Task: estimate the transition-state theory on optB88-vdW//r2SCAN+rVV10 (no better than guessing on published processes) result for the initial uptake of pentakis(dimethylamido)tantalum after the inhibitor acetylacetone (enol) (100 Pa; a layer with a one-molecule gap in each cell wherever it stays) on clean copper (111) versus OH-terminated amorphous SiO$_{2}$ (4.1 OH/nm²) (precursor at 10 Pa) (remark: r2SCAN+rVV10 missed its lab check on sticking probabilities; first steps on ideal surfaces, not a film's selectivity; one patch of a glass that a learned potential made; the slab has a lower form; this approach missed its lab check on selectivity; uptake on Cu(111) may be too high).
Answer: log10 of the ratio of the uptake rate on Cu(111) to that on SiO$_{2}$ at 150 °C 0.0, log10 of the ratio of the uptake rate on Cu(111) to that on SiO$_{2}$ at 250 °C -0.1 and log10 of the ratio of the uptake rate on Cu(111) to that on SiO$_{2}$ at 350 °C -0.5